DFT results

compound & space group & functional & remark & result \\
\hline
monoclinic Hf$_{4}$CO & #14 & r²SCAN, intrinsic part, bands filled at 300 K & - & r²SCAN intrinsic SHC for a spin current polarized along its flow direction 189 ħ/e S/cm; intrinsic spin Hall conductivity calculated with r²SCAN -222 ħ/e S/cm \\
Ba3Pd4Tl7 & C2/m & r²SCAN, intrinsic part, bands filled at 300 K & - & r²SCAN intrinsic SHC for a spin current polarized along its flow direction 159 ħ/e S/cm; intrinsic spin Hall conductivity calculated with r²SCAN 399 ħ/e S/cm \\
monoclinic Ba$_{2}$Rh$_{2}$Sn & #15 & r²SCAN, intrinsic part, bands filled at 300 K & - & r²SCAN intrinsic SHC for a spin current polarized along its flow direction 148 ħ/e S/cm; intrinsic spin Hall conductivity calculated with r²SCAN 172 ħ/e S/cm \\
hexagonal Ta$_{5}$N$_{6}$ & #193 & r²SCAN, intrinsic part, bands filled at 300 K & - & r²SCAN intrinsic SHC for a spin current polarized along its flow direction 84 ħ/e S/cm; intrinsic spin Hall conductivity calculated with r²SCAN -187 ħ/e S/cm \\
orthorhombic ordered Ta$_{0.2}$Nb$_{0.8}$C & #71 & r²SCAN, intrinsic part, bands filled at 300 K & two meshes differ by 27 & r²SCAN intrinsic SHC for a spin current polarized along its flow direction 54 ħ/e S/cm \\
niobium tin carbide MAX phase & - & r²SCAN, intrinsic part, bands filled at 300 K & - & r²SCAN intrinsic SHC for a spin current polarized along its flow direction 39 ħ/e S/cm; intrinsic spin Hall conductivity calculated with r²SCAN -138 ħ/e S/cm \\
Cu2GeTe2Se & Imm2 & r²SCAN, intrinsic part, bands filled at 300 K & - & r²SCAN intrinsic SHC for a spin current polarized along its flow direction 14 ħ/e S/cm; intrinsic spin Hall conductivity calculated with r²SCAN 75 ħ/e S/cm \\
orthorhombic Hf$_{3}$InN & #63 & r²SCAN, intrinsic part, bands filled at 300 K & - & r²SCAN intrinsic SHC for a spin current polarized along its flow direction 97 ħ/e S/cm; intrinsic spin Hall conductivity calculated with r²SCAN -302 ħ/e S/cm \\
SrGaSn & P63/mmc & r²SCAN, intrinsic part, bands filled at 300 K & - & r²SCAN intrinsic SHC for a spin current polarized along its flow direction 5 ħ/e S/cm; intrinsic spin Hall conductivity calculated with r²SCAN 19 ħ/e S/cm \\
CaRu2Ge2 & I4/mmm & r²SCAN, intrinsic part, bands filled at 300 K & - & r²SCAN intrinsic SHC for a spin current polarized along its flow direction 71 ħ/e S/cm; intrinsic spin Hall conductivity calculated with r²SCAN 110 ħ/e S/cm \\
HfNi2Si3 & I4/mmm & r²SCAN, intrinsic part, bands filled at 300 K & - & r²SCAN intrinsic SHC for a spin current polarized along its flow direction 135 ħ/e S/cm; intrinsic spin Hall conductivity calculated with r²SCAN 1 ħ/e S/cm \\
rhombohedral OsPt$_{4}$ & #166 & r²SCAN, intrinsic part, bands filled at 300 K & - & r²SCAN intrinsic SHC for a spin current polarized along its flow direction 345 ħ/e S/cm; intrinsic spin Hall conductivity calculated with r²SCAN 1263 ħ/e S/cm \\
tetragonal Hf$_{2}$Ge & #140 & r²SCAN, intrinsic part, bands filled at 300 K & - & r²SCAN intrinsic SHC for a spin current polarized along its flow direction 94 ħ/e S/cm; intrinsic spin Hall conductivity calculated with r²SCAN -233 ħ/e S/cm \\
LaRh2Ge2 & I4/mmm & r²SCAN, intrinsic part, bands filled at 300 K & - & r²SCAN intrinsic SHC for a spin current polarized along its flow direction 32 ħ/e S/cm; intrinsic spin Hall conductivity calculated with r²SCAN 41 ħ/e S/cm \\
Pd6Te & R-3m & r²SCAN, intrinsic part, bands filled at 300 K & - & r²SCAN intrinsic SHC for a spin current polarized along its flow direction 51 ħ/e S/cm; intrinsic spin Hall conductivity calculated with r²SCAN 673 ħ/e S/cm \\
Ti3PtC & R-3c & r²SCAN, intrinsic part, bands filled at 300 K & - & r²SCAN intrinsic SHC for a spin current polarized along its flow direction 202 ħ/e S/cm; intrinsic spin Hall conductivity calculated with r²SCAN 102 ħ/e S/cm \\